Calculated properties

compound & system & method & remark & result \\
\hline
a free-standing (110) film of 6 cation layers cut from tetragonal (P42/nmc) HfO2 & indexed on a 3.6 × 3.6 × 5.2 Å cell, 1×2 cell, bare, held to its symmetry & r²SCAN+rVV10 & not checked against measurements; keeps its phase only while its symmetry is held & surface energy (mean of both faces) 2.2 J/m^2; ΔE vs. bulk monoclinic (P21/c) 724.0 meV per cation; excess energy over the most stable geometry identified for the same slab 126 meV per cation; size of the vacuum-level shift from one face to the other 0.00 eV \\
T-phase (P42/nmc) ZrO₂ (112) film with 8 layers of metal ions and vacuum on both sides & Miller indices refer to a 3.6 × 3.6 × 5.2 Å cell, 2 O per 37 Å² cell on each surface replaced by 2 F each & PBEsol on r²SCAN+rVV10 geometries & not checked against measurements & surface energy (mean of both faces, relative to the crystal and free HF and H2O at 0 K) -0.5 J/m^2; energy with respect to the bulk monoclinic (P21/c) phase and isolated HF and H₂O molecules at 0 K -76.3 meV per cation; ΔE_bulk of the parent phase relative to the m-phase (P21/c) 78.7 meV per cation; E_sub per substitution of 2 F for one O on the pristine slab, using HF and producing H₂O (negative when energetically favoured) -2.455 eV; size of the vacuum-level shift from one face to the other 0.00 eV \\
a free-standing (110) film of 8 cation layers cut from polar orthorhombic (Pca21) Hf0.5Zr0.5O2 & polar axis c, Hf and Zr in alternate planes, with 3 NH3 taken up on each face per 37 Å² cell & r²SCAN+rVV10 & not checked against measurements & surface energy (mean of both faces, relative to the crystal and free NH3 at 0 K) 0.3 J/m^2; total energy referenced to the bulk monoclinic (P21/c) crystal and isolated NH₃ molecules at T = 0 K 130.2 meV per cation; ΔE_bulk of the parent phase relative to the m-phase (P21/c) 39.3 meV per cation; adsorption energy per NH₃ relative to the bare film (negative if favorable) -1.261 eV \\
free-standing rock-salt (Fm-3m) AlN(110) slab with 3 cation layers & bare surfaces & r²SCAN on r²SCAN+rVV10 geometries & not checked against measurements; unsure, as the film's gap is nearly or fully closed in r2SCAN+rVV10 & surface energy (mean of both faces) 3.9 J/m^2; excess energy over wurtzite bulk (P63mc) 2188.8 meV per cation; size of the vacuum-level shift from one face to the other 0.00 eV \\